Computed values

Q: What does PBEsol give for B2 MgAg in #221?
A: The mean density of states in a window of roughly ±0.2 eV centred on E$_F$ is 0.279 states/eV per atom, the average electron speed at the Fermi level is 12.71 10⁵ m/s, the ħω_p (directional average) is 8.507 eV and the bulk resistivity × MFP, directional mean is 9.123 10⁻¹⁶ Ω m².